DFT results

According to DFT (PBEsol), tetragonal Co5Al4Sn (P4/mmm) has a density of states within about 0.2 eV of the Fermi level of 0.513 states/eV per atom, a shear modulus (Hill average) of 97.77 GPa, a Young's modulus (Hill average) of 249.6 GPa, an elastic constant C11 of 313.4 GPa, an elastic constant C12 of 111.2 GPa and an elastic constant C13 of 136.4 GPa. At the vdW-DF-C09 level, WMnNiAl (F-43m) (+3% shear strain between [001] and [110]) shows a density of states within about 0.2 eV of the Fermi level of 1.166 states/eV per atom, a mean Fermi velocity of 2.484 10⁵ m/s, an energy relative to the unstrained cell of 4.471 meV/atom and a shear stress of 3.805 GPa. At the HSEsol level, hexagonal Mo3Rh2Ni (P-6m2) shows a density of states within about 0.2 eV of the Fermi level of 0.691 states/eV per atom, a shear modulus (Hill average) of 62.14 GPa, a Young's modulus (Hill average) of 174.3 GPa, an elastic constant C11 of 369.1 GPa, an elastic constant C12 of 335.6 GPa and an elastic constant C13 of 184.8 GPa. According to TM, trigonal Sc3Sb2Se (P-3m1) (fixed Y3Sb2Se cell) has a density of states within about 0.2 eV of the Fermi level of 0.459 states/eV per atom. At the HSE06 hybrid DFT level, tetragonal BaHfRuAs2 (I-4m2) shows a density of states within about 0.2 eV of the Fermi level of 0.427 states/eV per atom. At the HSE03 level, BaPt2Li4 (I4/mmm) (on the lattice of BaPt2Au4) shows a density of states within about 0.2 eV of the Fermi level of 0.479 states/eV per atom. At the vdW-DF-cx level, tetragonal WMo8 (I4/mmm) (biaxial ε_∥ = +2.4%, (100) plane) shows a density of states within about 0.2 eV of the Fermi level of 0.639 states/eV per atom. According to HSE06 hybrid DFT, tetragonal TaZnAl2 (I-4m2) has a density of states within about 0.2 eV of the Fermi level of 0.266 states/eV per atom and a mean Fermi velocity of 6.890 10⁵ m/s. At the DFT-LDA level, HfGeP (P4/nmm) shows a density of states within about 0.2 eV of the Fermi level of 0.325 states/eV per atom. At the DFT-LDA level, TiCuAl4 (I4/mmm) shows a density of states within about 0.2 eV of the Fermi level of 0.947 states/eV per atom. According to HSE06 hybrid DFT, ScZrW4 (F-43m) (-1.5% biaxial strain in the (111) plane) has a density of states within about 0.2 eV of the Fermi level of 0.556 states/eV per atom, an energy relative to the unstrained cell of 9.704 meV/atom and a mean in-plane stress, positive in tension of -5.862 GPa. At the DFT-LDA level, monoclinic TiAl5 (C2/m) shows a density of states within about 0.2 eV of the Fermi level of 0.690 states/eV per atom. According to DFT (PBEsol), orthorhombic ordered ScSi0.5Ge0.5 (Amm2) ([010], [001] shear strain component = +1.12%) has a density of states within about 0.2 eV of the Fermi level of 0.505 states/eV per atom, a mean Fermi velocity of 4.403 10⁵ m/s, an energy relative to the unstrained cell of 0.433 meV/atom and a shear stress of 0.683 GPa. According to TPSS, CaAg4P2 (Cmmm) has a density of states within about 0.2 eV of the Fermi level of 0.258 states/eV per atom. At the rMS-RPBEl level, orthorhombic Ru2ZrN (Cmmm) shows a density of states within about 0.2 eV of the Fermi level of 0.646 states/eV per atom. At the HSE06 hybrid DFT level, Ta3Pb (Cmcm) shows a density of states within about 0.2 eV of the Fermi level of 0.451 states/eV per atom. At the r2SCAN+SOC level, Nb2Pt (I4/mcm) (at 9 GPa) shows a density of states within about 0.2 eV of the Fermi level of 0.835 states/eV per atom. At the HSE12 level, RuB2 (Pmmn) (+1% biaxial strain in the (010) plane) shows a density of states within about 0.2 eV of the Fermi level of 0.107 states/eV per atom. At the r2SCAN+D3(BJ)-ATM+SOC level, orthorhombic PtCu3 (Cmmm) (fixed PtPd3 cell) shows a density of states within about 0.2 eV of the Fermi level of 0.430 states/eV per atom and a mean Fermi velocity of 5.697 10⁵ m/s. At the DFT (PBEsol) level, tetragonal CaY4 (I4/m) shows a density of states within about 0.2 eV of the Fermi level of 1.641 states/eV per atom, a shear modulus (Hill average) of 19.77 GPa, a Young's modulus (Hill average) of 50.02 GPa, an elastic constant C11 of 56.63 GPa, an elastic constant C12 of 22.01 GPa and an elastic constant C13 of 27.27 GPa. At the r2SCAN+SOC level, C15 TaV2 (uniaxial strain ∥ [110]: -1%) shows a density of states within about 0.2 eV of the Fermi level of 1.319 states/eV per atom, an energy relative to the unstrained cell of 0.470 meV/atom and a uniaxial stress, positive in tension of -1.060 GPa. At the HSE03 level, tetragonal CaMgZn2Cd (I-4m2) shows a density of states within about 0.2 eV of the Fermi level of 0.461 states/eV per atom. At the HSE06 hybrid DFT level, Sc4ZrCu (P4/mmm) shows a density of states within about 0.2 eV of the Fermi level of 0.756 states/eV per atom. According to vdW-DF-C09, hexagonal CaAg3B (P-6m2) (fixed CaPt3B cell) has a density of states within about 0.2 eV of the Fermi level of 0.404 states/eV per atom. According to OFR2, orthorhombic Hf2Ti2CN3 (Pmmm) has a density of states within about 0.2 eV of the Fermi level of 0.346 states/eV per atom. According to r2SCAN meta-GGA, trigonal SrMgCu2Ge2 (P-3m1) (fixed SrMgZn2Ge2 cell) has a density of states within about 0.2 eV of the Fermi level of 0.471 states/eV per atom, a Drude plasma energy (mean over directions) of 4.630 eV, a Drude plasma energy (in the basal plane) of 4.942 eV, a Drude plasma energy (along c) of 3.931 eV, a resistivity times mean free path, ρλ (mean over directions) of 14.85 10⁻¹⁶ Ω m² and a resistivity times mean free path, ρλ (in the basal plane) of 13.43 10⁻¹⁶ Ω m². According to HSE06 hybrid DFT, CoZn5 (R32) has a density of states within about 0.2 eV of the Fermi level of 0.250 states/eV per atom. According to HSE06 hybrid DFT, cubic MnRh (Pm-3m) (biaxial ε_∥ = +2.4%, (110) plane) has a density of states within about 0.2 eV of the Fermi level of 0.415 states/eV per atom, a spin polarisation near the Fermi level of -7.35 %, a largest spin moment on one atom of 4.332 μB, an energy relative to the unstrained cell of 14.05 meV/atom and a mean in-plane stress, positive in tension of 5.965 GPa. Measurements on unstrained MnRh (tetragonal CuAu (L1_0) type, P4/mmm) find an ordered moment of 2.3 μB (for Mn, 77 K, neutron diffraction). According to TPSS, monoclinic Pt3TeS3Se2 (Cm) has a density of states within about 0.2 eV of the Fermi level of 0.161 states/eV per atom. At the HSE06 hybrid DFT level, rhombohedral Mg3Zr2 (R-3m) shows a density of states within about 0.2 eV of the Fermi level of 0.378 states/eV per atom. According to r2SCAN+SOC, YCuInAl4 (P4/mmm) has a density of states within about 0.2 eV of the Fermi level of 0.338 states/eV per atom. According to HSE06 hybrid DFT, W2SiP (P4mm) has a density of states within about 0.2 eV of the Fermi level of 0.236 states/eV per atom and a mean Fermi velocity of 7.202 10⁵ m/s.